With r2SCAN, we obtain for one added atom of platinum in B2Ta in P6/mmm, no. 191 (having taken the site of one B, which it pushed off) a magnetic moment of Pt of 0 μB, a relaxation volume of 26.8 Å³ and a shortest Pt-B distance of 2.01 Å. With r2SCAN, we obtain for Pt diffusion by exchange with a vacancy in Al3Ru2 in I4/mmm, no. 139 (on Ru's site, paired with a vacancy of Ru) a magnetic moment of Pt (in the lowest state) of 0 μB, a relaxation volume (in the lowest state) of -0.2 Å³, a shortest Pt-Al distance (in the lowest state) of 2.53 Å and a shortest Pt-Ru distance (in the lowest state) of 2.98 Å.